Computed values

At the DD-RSH-CAM level, a Nb-on-Si substitution (Nb_Si) in α-quartz silicon(IV) oxide [#154] shows a nearest-neighbour Nb–O distance, charge state +1 of 1.80 angstrom, an off-centre displacement of the Nb atom at charge +1 of 0.10 angstrom, a nearest-neighbour Nb–O distance, charge state 0 of 1.87 angstrom, an off-centre displacement of the Nb atom at charge 0 of 0.13 angstrom, a nearest-neighbour Nb–O distance, charge state -2 of 1.81 angstrom and an off-centre displacement of the Nb atom at charge -2 of 0.70 angstrom.